DFT results

crystal, symmetry, method, atomic volume [Å³ per atom]
KGeH₃, "P2₁/m, #11", DFT-r2SCAN, 16.8